Computed values

With r2SCAN, we obtain for ZnAl₂Ge (P4/mmm) an enthalpy of formation of 0.19 eV/atom.

Calculations on ordered OsGa₂.₅Al₀.₅ (Cmm2) with r2SCAN yield a K0 of 136 GPa.

With AMSET without the carriers' screening of phonons (r2SCAN's bands fitted to HSE06's, with spin-orbit coupling), we obtain for NaCu3TiSe4 (P-43m) (temperature: 300, bands: hse06, carriers: electrons, doping: 19) an AMSET-calculated electron mobility μe at 300 K of 15 cm² V⁻¹ s⁻¹, an AMSET electron mobility along the second-best axis at 300 K of 15 cm² V⁻¹ s⁻¹, a Fröhlich scattering fraction for electrons in the impurity-free crystal at 300 K of 71 %, a polar optical phonon scattering rate of electrons in the pure crystal at 300 K of 46.7 per ps, a μe (n = 10¹⁹ cm⁻³, 300 K, AMSET) of 9 cm² V⁻¹ s⁻¹ and an AMSET n-type conductivity at 300 K for n = 10¹⁹ cm⁻³ of 14 S/cm.

With r2SCAN's bands fitted to HSE06's (with spin-orbit coupling), we obtain for LaY3Rh3PtSbTe3 (Amm2) (temperature: 600, bands: hse06, carriers: holes, doping: 19) an Eg used (HSE06+SOC) of 0.73 eV.

With Boltzmann equation in PET-MAD, on a structure that the potential relaxed and DFT didn't, we obtain for ZnInAl₂As₃Se (Pmm2) (temperature: 300) an isotropic average of the lattice thermal conductivity κl at 300 K from MLP-based BTE calculations of 14.42 W/m-K, a phonon thermal conductivity in the direction of highest conductivity at 300 K from Boltzmann transport calculations with an ML potential of 17.70 W/m-K, a smallest eigenvalue of κ_lat (ML potential, phonon BTE, T = 300 K) of 12.03 W/m-K, a κL anisotropy (max/min) at 300 K from the phonon BTE with an ML potential of 1.47, a direction-averaged LTC in the isotopically pure limit at 300 K (MLP-based phonon BTE) of 14.66 W/m-K and an average phonon broadening relative to mode frequency at 300 K from the BTE with a machine-learning force field of 0.71 %.

Calculations on Hf₅Zr₂N₂ (C2/m) with r2SCAN yield an atomic volume of 18.2 A^3/atom.

Calculations on Y₂NH₂ (P3̄m1) with r2SCAN+D4 yield a ratio of the second-largest to the largest principal plasma energy of 0.85 and a solar absorptivity of a planar surface of 67 %.

Calculations on Ta5Nb4Ni28 (P21/m) with r2SCAN (remark: the magnetic order is undecided) yield a magnetization M of 0.01 μB/atom.

With HSE06, we obtain for BaTeF₆ (R3̄) a calculated smallest direct band-gap energy Eg,dir of 5.07 eV.

Calculations on w-BN (P6₃mc) with DD-RSH-CAM yield a calculated DD-RSH-CAM minimum direct gap minus fundamental gap of 3.53 eV.

Calculations on WSi₂N₄ (R3m) with r2SCAN yield an enthalpy of formation of -1.11 eV/atom.

Calculations on ScTaO4 (P21/c) with r2SCAN yield a mass density of 6.76 g/cm^3 and a cohesion energy of 7.35 eV/atom.